Compound & Symmetry & Theory & Result \\
\hline
Y$_{5}$ScAs$_{6}$ & C2/m & r²SCAN & band centre from the Fermi level (filled shells, As 4p) -2.32 eV \\
Sn$_{6}$AsSe$_{3}$S$_{2}$ & C2/m & r2SCAN+rVV10 & band centre from the Fermi level (filled shells, As 4p) -3.20 eV; electrons per atom (filled shells, Se 4p) 4.5; band centre from the Fermi level (filled shells, Se 4p) -3.43 eV; electrons per atom (filled shells, S 3p) 4.6; band centre from the Fermi level (filled shells, S 3p) -3.62 eV \\
TlAg3Br2Cl6 & C2/m & r2SCAN+rVV10 & band centre from the Fermi level (filled shells, Br 4p) -2.27 eV; electrons per atom (filled shells, Cl 3p) 5.4; band centre from the Fermi level (filled shells, Cl 3p) -2.64 eV \\
BaYPdSe$_{3}$ & P2$_{1}$/m & r2SCAN+rVV10 & band centre from the Fermi level (filled shells, Se 4p) -2.82 eV \\
La$_{4}$Te$_{2}$S$_{3}$ & Cmce & r2SCAN+rVV10 & band centre from the Fermi level (filled shells, Te 5p) -3.37 eV; electrons per atom (filled shells, S 3p) 4.5; band centre from the Fermi level (filled shells, S 3p) -4.36 eV \\
SnSbAs & P3m1 & r2SCAN+rVV10 & band centre from the Fermi level (filled shells, Sb 5p) -3.28 eV; electrons per atom (filled shells, As 4s) 1.8; band centre from the Fermi level (filled shells, As 4s) -10.88 eV; electrons per atom (filled shells, As 4p) 3.4; band centre from the Fermi level (filled shells, As 4p) -3.53 eV \\
Rb$_{2}$Tl$_{2}$Br$_{5}$ & Ima2 & r2SCAN+rVV10 & band centre from the Fermi level (filled shells, Br 4p) -2.53 eV \\
Tl$_{3}$AsPo$_{3}$ & R3m & r2SCAN+rVV10 & band centre from the Fermi level (filled shells, As 4p) -3.53 eV; electrons per atom (filled shells, Po 6p) 4.1; band centre from the Fermi level (filled shells, Po 6p) -2.27 eV \\